crystal  system  theory  remark  Hf 4f7/2 BE shift from the substrate signal [eV]  initial-state component of the Hf 4f7/2 binding energy shift with respect to the substrate line [eV]  final-state component of the Hf 4f7/2 CLS (referenced to the substrate line) [eV]
hydroxylated m-HfO2(-111) slab with 2.3 singly coordinated and 2.3 bridge-bonded OH groups per nm² of surface  surface Hf atom (bonded to 6 O, and to O of the adsorbate; 1.6 Å below the adsorbate-free surface's top heavy atom) beside the adsorbed product of the step O-H* + O-AlMe(OiPr)* → (O)2Al(OiPr)* + CH4 (earlier: AlMe2(OiPr) monomer binds at O-H and loses Me as CH4), coverage 0.76 × 10¹⁴ cm⁻²  r2SCAN ΔSCF on r2SCAN+rVV10 geometries  its lab check passed, but had no case like this; the product may have lower forms; less sure for a transition metal in a compound  0.25  0.20  0.05